First-principles data

Formula	Space group	Case	Method	Result
As7Ga5In2	R3m, #160	-	PET-OMAD-S (machine-learned potential)	lowest Γ-point phonon frequency excluding acoustic modes (imaginary reported as negative) 27.59 cm^-1; lattice thermal conductivity (κ_xx + κ_yy + κ_zz)/3 at 300 K 13.07 W/(m K); κ_L perpendicular to c at 300 K 14.63 W/(m K); c-axis lattice thermal conductivity at 300 K 9.946 W/(m K); isotropic average of the lattice thermal conductivity tensor at 300 K in the absence of isotopic disorder 13.17 W/(m K)
h-BN	P63/mmc, #194	[0001]–[1-100] shear strain: +3%	GFN1-xTB (tight binding)	lowest Γ-point phonon frequency excluding acoustic modes (imaginary reported as negative) 11.13 cm^-1